DFT results

r2SCAN run on CdZnTe2(110)–GdSi interface finished: interface energy per unit area = 0.08 J m-2
r2SCAN+rVV10 run on PaAs2(001) [P4/nmm]/Ga2AsP(001) [P-4m2] [zincblende (100)] interface finished: minimum atom–atom distance between film and substrate = 2.63 Å, interface dipole = -0.22 eV